Calculated properties

r2SCAN predicts that the F-43m phase of GaAs with Ge-for-As substitution at 6.25% of the As positions (doping level 1.4×10²¹ cm⁻³) (periodic charge-neutral doping, pristine r2SCAN lattice constants, SOC not included) (remark: the same calculation in HSE06 missed its lab check) has a calculated energy gap change of the dopant-free host with an equal number of holes in a homogeneous neutralizing background of 0.012 eV, an absorption-edge upshift ΔE (undoped host + jellium, same hole concentration p) of 0.650 eV, an optical effective mass for the same hole doping modelled by a uniform neutralising background instead of dopants of 0.439 m_0 and an unscreened plasmon energy of the undoped host at matched hole density in a homogeneous neutralizing background of 2.08 eV.
HSE06 on r2SCAN geometries gives β-Ga2O3 (C2/m) with Si on 2.5% of the Ga sites (9.5×10²⁰ cm⁻³) (periodic array of neutral dopants, site beside 4 O, at the undoped r2SCAN lattice, no spin-orbit coupling) (remark: this method missed its lab check) a calculated ΔEg (undoped host, same electron density, jellium background) of -0.108 eV, an absorption-edge blueshift for the pristine host with as many added electrons and a uniform compensating background of 0.978 eV, an optical effective mass of the undoped host with the same number of electrons added in a jellium background of 0.404 m_0 and an unscreened plasma frequency of the undoped host with the same number of electrons in a jellium background of 1.80 eV.
r2SCAN on r2SCAN+rVV10 geometries predicts that 2H-WS2 (P63/mmc) with V on 2% of the W sites (3.7×10²⁰ cm⁻³) (bulk layered crystal, periodic array of neutral dopants, at the undoped r2SCAN+rVV10 lattice, no spin-orbit coupling) (remark: the same calculation in HSE06 missed its lab check) has a calculated energy gap change of the dopant-free host with an equal number of holes in a homogeneous neutralizing background of 0.005 eV, an optical effective mass for the same hole doping modelled by a uniform neutralising background instead of dopants of 0.713 m_0 and an unscreened plasmon energy of the undoped host at matched hole density in a homogeneous neutralizing background of 0.843 eV.
HSE06 on r2SCAN geometries predicts that SiGe (F-43m) at a substitutional Al doping level of 8.7×10²⁰ cm⁻³ (Si-site dopant fraction x = 3.7%) (periodically doped ordered alloy, neutral impurities, r2SCAN cell parameters from before doping, excluding SOC) (remark: this method missed its lab check) has a calculated energy gap change of the dopant-free host with an equal number of holes in a homogeneous neutralizing background of -0.012 eV, an optical effective mass for the same hole doping modelled by a uniform neutralising background instead of dopants of 0.326 m_0 and an unscreened plasmon energy of the undoped host at matched hole density in a homogeneous neutralizing background of 1.92 eV.
HSE06 on r2SCAN geometries gives the F-43m phase of InP with Se-for-P substitution at 6.25% of the P positions (doping level 1.2×10²¹ cm⁻³) (periodic dopant array, charge state q = 0, cell fixed to the undoped r2SCAN+rVV10 lattice, no SOC) (remark: this method missed its lab check) a calculated ΔEg (undoped host, same electron density, jellium background) of -0.054 eV.
TASK on r2SCAN geometries predicts that GaAs (F-43m) at a substitutional Se doping level of 3.4×10²⁰ cm⁻³ (As-site dopant fraction x = 1.56%) (periodic charge-neutral doping, pristine r2SCAN lattice constants, SOC not included) (remark: the same calculation in HSE06 missed its lab check) has a calculated ΔEg (undoped host, same electron density, jellium background) of -0.006 eV.
TASK on r2SCAN geometries gives antimony-doped P6₃mc ZnO with 2.08% substitution on the zinc sublattice (8.8×10²⁰ dopant atoms/cm³) (regular array of uncharged dopant atoms, r2SCAN-optimized cell of the undoped host, site point group 3m, spin-orbit effects omitted) (remark: the same calculation in HSE06 missed its lab check; another form is close in energy, and other methods may prefer it) a calculated ΔEg (undoped host, same electron density, jellium background) of -0.045 eV, an absorption-edge blueshift for the pristine host with as many added electrons and a uniform compensating background of 1.059 eV, an optical effective mass of the undoped host with the same number of electrons added in a jellium background of 0.431 m_0 and an unscreened plasma frequency of the undoped host with the same number of electrons in a jellium background of 1.68 eV.
LAK on r2SCAN geometries gives In2O3 (Ia-3) with H on 2.08% of the O sites (9.5×10²⁰ cm⁻³) (periodic array of neutral dopants, at the undoped r2SCAN lattice, no spin-orbit coupling) (remark: the same calculation in HSE06 missed its lab check) a calculated ΔEg (undoped host, same electron density, jellium background) of -0.006 eV, an absorption-edge blueshift for the pristine host with as many added electrons and a uniform compensating background of 1.180 eV, an optical effective mass of the undoped host with the same number of electrons added in a jellium background of 0.392 m_0 and an unscreened plasma frequency of the undoped host with the same number of electrons in a jellium background of 1.83 eV.